Co solute atom at a CSL interface of Cu(111) and Ti(0001), area per solute 0.66 nm², surface cell ratio 4:3, relative rotation 30°, residual Ti strain -0.6% / -0.6% by PBEsol (remark: the same calculation in r2SCAN missed its lab check; an idealized interface, with no sites tried inside the Ti; the conductor would break within itself first) => Rice-Wang change in the work of separation per solute atom (negative if embrittling) (solute on the Cu fracture surface) 0.63 eV
hydrogen interstitial impurity at the Σ3 (112)[1-10] symmetric tilt grain boundary of CsCl-type IrAl, 1 solute atom per 0.88 nm² by PBEsol (remark: not checked against measurements) => Rice-Wang change in the work of separation per solute atom (negative if embrittling) (solute at its most stable site on either fracture surface) -1.27 eV
Pd solute at the Cu(111)∥bcc-Ta(110) CSL interface, area per solute 0.78 nm², surface cell ratio 14:10, relative rotation 10.2°, residual Ta strain 3.1% / -2.7% by PBEsol (remark: the same calculation in r2SCAN missed its lab check; an idealized interface, with no sites tried inside the Ta; the conductor would break within itself first) => Rice-Wang change in the work of separation per solute atom (negative if embrittling) (solute on the Cu fracture surface) 0.29 eV
interstitial fluorine at the (211) twin boundary in C11b WSi₂, 1 solute atom per 0.85 nm² by r2SCAN (remark: not checked against measurements) => Rice-Wang change in the work of separation per solute atom (negative if embrittling) (solute at its most stable site on either fracture surface) -3.78 eV, change in the work of separation per area (solute at its most stable site on either fracture surface) -0.71 J/m², free-surface segregation energy from an interstitial site in bulk WSi2 (negative if bound) (solute at its most stable site on either fracture surface) -7.03 eV
Cu at the coincidence interface of Mo(110) with β-Si3N4(0001), one solute atom per 1.05 nm², matched at 15:2 surface cells, rotated by 19.5°, Si3N4 strained by 3.6% and 1.5% by RPBE (remark: the same calculation in r2SCAN missed its lab check; an idealized interface, with no sites tried inside the Si3N4; the fracture surfaces are metastable) => Rice-Wang change in the work of separation per solute atom (negative if embrittling) (solute on the Mo fracture surface) 0.26 eV
P on the Si site at the (131) twin boundary in C54 TiSi₂, A = 0.73 nm² per solute, unit cell set with c > b > a by r2SCAN (remark: not checked against measurements) => Rice-Wang change in the work of separation per solute atom (negative if embrittling) (solute at its most stable site on either fracture surface) -0.37 eV, change in the work of separation per area (solute at its most stable site on either fracture surface) -0.08 J/m², free-surface segregation energy from a substitutional site in bulk TiSi2 (negative if bound) (solute at its most stable site on either fracture surface) -0.47 eV
Si substituting for Cu at the coincidence interface of Al-terminated θ-CuAl2(001) with TiN(001), one solute atom per 0.72 nm², matched at 1:4 surface cells, rotated by 0°, TiN strained by 0.3% and 0.3% by r2SCAN (remark: this method missed its lab check; an idealized interface, with no sites tried inside the TiN) => Rice-Wang change in the work of separation per solute atom (negative if embrittling) (solute on the CuAl2 fracture surface) -0.38 eV, change in the work of separation per area (solute on the CuAl2 fracture surface) -0.08 J/m²
S substituting for Si at the coincidence interface of tetragonal MoSi2(110) with N-terminated TiN(111), one solute atom per 0.71 nm², matched at 4:9 surface cells, rotated by 0.1°, TiN strained by 0.9% and 0.6% by r2SCAN (remark: this method missed its lab check; an idealized interface, with no sites tried inside the TiN; the fracture surfaces are metastable) => Rice-Wang change in the work of separation per solute atom (negative if embrittling) (solute on the MoSi2 fracture surface) -2.28 eV, change in the work of separation per area (solute on the MoSi2 fracture surface) -0.52 J/m²
P_Al substitutional defect at the Al₃Sc(111)/Ru(0001) coincidence-lattice interface, area per solute 0.87 nm², surface cell ratio 3:13, relative rotation 16.1°, residual Ru strain 2.7% / 2.7% by PBEsol (remark: the same calculation in r2SCAN missed its lab check; an idealized interface, with no sites tried inside the Ru; the conductor would break within itself first) => Rice-Wang change in the work of separation per solute atom (negative if embrittling) (solute on the Al3Sc fracture surface) -0.38 eV
interstitial B at the coincidence interface of C54 TiSi2(001) with Ti-terminated TiN(111), one solute atom per 1.38 nm², matched at 7:19 surface cells, rotated by 4.2°, TiN strained by -3.1% and -3.6%, with a the shortest axis and c the longest by r2SCAN (remark: this method missed its lab check; an idealized interface, with no sites tried inside the TiN; may not be fully relaxed; the host has moments that may be an artifact; the interface was relaxed in a higher electronic state; the conductor would break within itself first) => Rice-Wang change in the work of separation per solute atom (negative if embrittling) (solute on the TiN fracture surface) 1.30 eV, change in the work of separation per area (solute on the TiN fracture surface) 0.15 J/m²
Ag at the Cu(111)/β-Si₃N₄(0001) coincidence interface, one solute per 0.50 nm² of interface, lattice-matched at 9:1 surface cells with a 0° twist, mismatch strain of -0.3% and -0.3% taken up by Si₃N₄ by PBEsol (remark: the same calculation in r2SCAN missed its lab check; an idealized interface, with no sites tried inside the Si3N4; the conductor would break within itself first; the fracture surfaces are metastable) => Rice-Wang change in the work of separation per solute atom (negative if embrittling) (solute on the Cu fracture surface) -0.46 eV
C11b MoSi₂ with P substituted on Si sites at the (112)[1-10] symmetric tilt grain boundary, 1 solute atom per 0.82 nm² by r2SCAN (remark: not checked against measurements) => Rice-Wang change in the work of separation per solute atom (negative if embrittling) (solute at its most stable site on either fracture surface) -0.59 eV, change in the work of separation per area (solute at its most stable site on either fracture surface) -0.12 J/m², free-surface segregation energy from a substitutional site in bulk MoSi2 (negative if bound) (solute at its most stable site on either fracture surface) -1.37 eV